{"compound": "ordered IrGa0.2Al0.8", "space_group": "P4/mmm", "method": "r2SCAN", "shear modulus [GPa]": 111, "Young's modulus [GPa]": 291, "Poisson ratio": 0.31, "density [g/cm³]": 14, "hydrostatic bulk modulus [GPa]": 252, "universal anisotropy index": 0.18}
{"compound": "AuNi4Er", "space_group": "F-43m", "method": "r2SCAN", "shear modulus [GPa]": 75.7, "Young's modulus [GPa]": 197, "Poisson ratio": 0.30, "density [g/cm³]": 12.2, "hydrostatic bulk modulus [GPa]": 167, "universal anisotropy index": 0.04}
{"compound": "AgCu4Er", "space_group": "F-43m", "method": "r2SCAN", "shear modulus [GPa]": 44.3, "Young's modulus [GPa]": 119, "Poisson ratio": 0.34, "density [g/cm³]": 10.1, "hydrostatic bulk modulus [GPa]": 124, "universal anisotropy index": 0.00}
{"compound": "Sc4Co5Al", "space_group": "P4/mmm", "method": "r2SCAN", "shear modulus [GPa]": 71.1, "Young's modulus [GPa]": 175, "Poisson ratio": 0.23, "density [g/cm³]": 5.67, "hydrostatic bulk modulus [GPa]": 108, "universal anisotropy index": 0.12}
{"compound": "Ru2TmGe2", "space_group": "I4/mmm", "method": "r2SCAN", "shear modulus [GPa]": 63.2, "Young's modulus [GPa]": 167, "Poisson ratio": 0.32, "density [g/cm³]": 9.90, "hydrostatic bulk modulus [GPa]": 153, "universal anisotropy index": 0.23}
{"compound": "Ca4SbNSe", "space_group": "Cmcm", "method": "r2SCAN+rVV10", "shear modulus [GPa]": 37.9, "Young's modulus [GPa]": 92.4, "Poisson ratio": 0.22, "density [g/cm³]": 3.64, "hydrostatic bulk modulus [GPa]": 54.8, "universal anisotropy index": 0.25}
{"compound": "Pd4Nb5Si4", "space_group": "I4/m", "method": "r2SCAN", "shear modulus [GPa]": 89.0, "Young's modulus [GPa]": 233, "Poisson ratio": 0.31, "density [g/cm³]": 8.29, "hydrostatic bulk modulus [GPa]": 199, "universal anisotropy index": 0.49}
{"compound": "CrMnMg14O16", "space_group": "Pmmm", "method": "r2SCAN+U", "shear modulus [GPa]": 118, "Young's modulus [GPa]": 286, "Poisson ratio": 0.21, "density [g/cm³]": 3.83, "hydrostatic bulk modulus [GPa]": 165, "universal anisotropy index": 0.28}
{"compound": "Ca2Rh3In", "space_group": "R-3m", "method": "r2SCAN", "shear modulus [GPa]": 43.8, "Young's modulus [GPa]": 116, "Poisson ratio": 0.32, "density [g/cm³]": 7.29, "hydrostatic bulk modulus [GPa]": 110, "universal anisotropy index": 0.50}
{"compound": "Zn2AuMgLa", "space_group": "Imm2", "method": "r2SCAN", "shear modulus [GPa]": 21.2, "Young's modulus [GPa]": 57.8, "Poisson ratio": 0.36, "density [g/cm³]": 7.64, "hydrostatic bulk modulus [GPa]": 70.4, "universal anisotropy index": 2.0}
{"compound": "AlRuCoMn", "space_group": "F-43m", "method": "r2SCAN", "shear modulus [GPa]": 113, "Young's modulus [GPa]": 280, "Poisson ratio": 0.24, "density [g/cm³]": 7.97, "hydrostatic bulk modulus [GPa]": 181, "universal anisotropy index": 0.64}
{"compound": "Mo2ErSbO9", "space_group": "C2/c", "method": "r2SCAN", "shear modulus [GPa]": 31.4, "Young's modulus [GPa]": 79.4, "Poisson ratio": 0.26, "density [g/cm³]": 5.22, "hydrostatic bulk modulus [GPa]": 54.1, "universal anisotropy index": 0.39}
{"compound": "SrNa6I8", "space_group": "Fm-3m", "method": "r2SCAN+rVV10", "shear modulus [GPa]": 9.7, "Young's modulus [GPa]": 24.3, "Poisson ratio": 0.25, "density [g/cm³]": 3.89, "hydrostatic bulk modulus [GPa]": 16.2, "universal anisotropy index": 0.34}
{"compound": "AuCoV6", "space_group": "Pm-3", "method": "r2SCAN", "shear modulus [GPa]": 95.6, "Young's modulus [GPa]": 243, "Poisson ratio": 0.27, "density [g/cm³]": 8.71, "hydrostatic bulk modulus [GPa]": 176, "universal anisotropy index": 0.36}
{"compound": "Pd2SbTe", "space_group": "P-6m2", "method": "r2SCAN", "shear modulus [GPa]": 28.7, "Young's modulus [GPa]": 79.0, "Poisson ratio": 0.38, "density [g/cm³]": 9.03, "hydrostatic bulk modulus [GPa]": 109, "universal anisotropy index": 0.26}
{"compound": "ZnAg3Ca4", "space_group": "Pmm2", "method": "r2SCAN", "shear modulus [GPa]": 16.5, "Young's modulus [GPa]": 43.2, "Poisson ratio": 0.31, "density [g/cm³]": 4.28, "hydrostatic bulk modulus [GPa]": 36.6, "universal anisotropy index": 0.71}
{"compound": "tavorite-type vanadium fluorophosphate", "method": "r2SCAN+U", "shear modulus [GPa]": 57.6, "Young's modulus [GPa]": 140, "Poisson ratio": 0.21, "density [g/cm³]": 3.38, "hydrostatic bulk modulus [GPa]": 58.8, "universal anisotropy index": 3.2}
{"compound": "Cu2InGaSe4", "space_group": "I-4", "method": "r2SCAN", "shear modulus [GPa]": 27.2, "Young's modulus [GPa]": 71.7, "Poisson ratio": 0.32, "density [g/cm³]": 5.62, "hydrostatic bulk modulus [GPa]": 65.3, "universal anisotropy index": 0.85}
{"compound": "Pd5MgAs", "space_group": "P4/mmm", "method": "r2SCAN", "shear modulus [GPa]": 58.2, "Young's modulus [GPa]": 155, "Poisson ratio": 0.33, "density [g/cm³]": 9.52, "hydrostatic bulk modulus [GPa]": 149, "universal anisotropy index": 0.36}
{"compound": "Ga3AsS3", "space_group": "Cm", "method": "r2SCAN", "shear modulus [GPa]": 28.1, "Young's modulus [GPa]": 69.9, "Poisson ratio": 0.24, "density [g/cm³]": 3.99, "hydrostatic bulk modulus [GPa]": 44.2, "universal anisotropy index": 1.0}
{"compound": "V6MgO5F19", "space_group": "P1", "method": "r2SCAN+U+rVV10", "shear modulus [GPa]": 24.3, "Young's modulus [GPa]": 59.5, "Poisson ratio": 0.23, "density [g/cm³]": 3.45, "hydrostatic bulk modulus [GPa]": 32.3, "universal anisotropy index": 2.0}
{"compound": "SnCu2S2", "space_group": "Pm", "method": "r2SCAN", "shear modulus [GPa]": 13.0, "Young's modulus [GPa]": 35.4, "Poisson ratio": 0.36, "density [g/cm³]": 5.17, "hydrostatic bulk modulus [GPa]": 35.7, "universal anisotropy index": 1.8}
{"compound": "Ir4LaGe2", "space_group": "P42/mnm", "method": "r2SCAN", "shear modulus [GPa]": 82.1, "Young's modulus [GPa]": 217, "Poisson ratio": 0.32, "density [g/cm³]": 14.7, "hydrostatic bulk modulus [GPa]": 204, "universal anisotropy index": 0.92}
{"compound": "In2PtMg", "space_group": "Cmcm", "method": "r2SCAN", "shear modulus [GPa]": 22.5, "Young's modulus [GPa]": 62.3, "Poisson ratio": 0.38, "density [g/cm³]": 9.00, "hydrostatic bulk modulus [GPa]": 87.3, "universal anisotropy index": 2.8}